DFT results

Compound  System  Functional  Remark  Core-level C 1s binding-energy shift (relative to C bonded to 2 H, N and C in gaseous SiMe3(NC4H8)) [eV]
a-SiO2 functionalized with OH at 4.1 groups/nm²  C atom (in C6H14NSi; bonded to 2 H, N and C; one of 2 alike) of the adsorbed product of the step O-H* + SiMe3(NC4H8) → O-SiMe2(NC4H8)* + CH4, adsorbed at a surface density of 0.69 × 10¹⁴ per cm²  HSE06 ΔSCF on r2SCAN+rVV10 geometries  not checked against measurements; one small patch, and a learned potential made the glass; the surface is metastable, as it has a lower form; the product may have lower forms  0.02